| formula | space group | theory | result |
|---|---|---|---|
| orthorhombic Li2B | Cmcm, no. 63 | r²SCAN | width of the spectral range with hyperbolic behavior 0.64 eV; chroma in the L*a*b* color space 5; L* 74; CIE a* 4; b* color value (+ yellow, − blue) 2; minimum principal-axis plasma energy ħω_p,min 2.57 eV |
| hexagonal Y2In | P63/mmc, no. 194 | r²SCAN | width of the spectral range with hyperbolic behavior 0.00 eV; chroma in the L*a*b* color space 5; L* 73; CIE a* 3; b* color value (+ yellow, − blue) 4; minimum principal-axis plasma energy ħω_p,min 2.34 eV |
| orthorhombic PdSn2 | Cmce, no. 64 | r²SCAN | width of the spectral range with hyperbolic behavior 0.00 eV; chroma in the L*a*b* color space 2; L* 85; CIE a* -2; b* color value (+ yellow, − blue) 0.00; minimum principal-axis plasma energy ħω_p,min 3.85 eV |
| hexagonal Nb2SnB | P63/mmc, no. 194 | r²SCAN | width of the spectral range with hyperbolic behavior 0.00 eV; chroma in the L*a*b* color space 4; L* 72; CIE a* 0.00; b* color value (+ yellow, − blue) -4; minimum principal-axis plasma energy ħω_p,min 4.02 eV |
| pilsenite (Bi4Te3) | - | r²SCAN | width of the spectral range with hyperbolic behavior 0.00 eV; chroma in the L*a*b* color space 2; L* 91; CIE a* -1; b* color value (+ yellow, − blue) 1; solar absorptivity of a planar surface 29 % |
| rhombohedral AuGa8 | R-3m, no. 166 | r²SCAN | width of the spectral range with hyperbolic behavior 0.00 eV; chroma in the L*a*b* color space 1; L* 96; CIE a* 0.00; b* color value (+ yellow, − blue) -1; minimum principal-axis plasma energy ħω_p,min 8.09 eV |
| tetragonal KIn2Sn2 | I4/mmm, no. 139 | r²SCAN | width of the spectral range with hyperbolic behavior 1.09 eV; chroma in the L*a*b* color space 9; L* 72; CIE a* -1; b* color value (+ yellow, − blue) -9; minimum principal-axis plasma energy ħω_p,min 1.92 eV |
| cubic RbAu2 | Fd-3m, no. 227 | r²SCAN | width of the spectral range with hyperbolic behavior 0.00 eV; chroma in the L*a*b* color space 16; L* 71; CIE a* 12; b* color value (+ yellow, − blue) 10; minimum principal-axis plasma energy ħω_p,min 4.63 eV |
| Ti3AlC2 MAX phase | - | r²SCAN | width of the spectral range with hyperbolic behavior 0.00 eV; chroma in the L*a*b* color space 3; L* 74; CIE a* 2; b* color value (+ yellow, − blue) -3; minimum principal-axis plasma energy ħω_p,min 1.70 eV |
| rhombohedral Sc2Cd6SnC | R3m, no. 160 | r²SCAN | width of the spectral range with hyperbolic behavior 0.00 eV; chroma in the L*a*b* color space 3; L* 90; CIE a* -3; b* color value (+ yellow, − blue) 0.00; minimum principal-axis plasma energy ħω_p,min 1.45 eV |
| LuHBr | R-3m | r2SCAN+rVV10 | width of the spectral range with hyperbolic behavior 0.00 eV; chroma in the L*a*b* color space 7; L* 59; CIE a* -2; b* color value (+ yellow, − blue) -7; solar absorptivity of a planar surface 73 % |
| CaBe2Ge2-type ThNi2P2 | - | r²SCAN | width of the spectral range with hyperbolic behavior 0.00 eV; chroma in the L*a*b* color space 6; L* 76; CIE a* 0.00; b* color value (+ yellow, − blue) 6; minimum principal-axis plasma energy ħω_p,min 2.64 eV |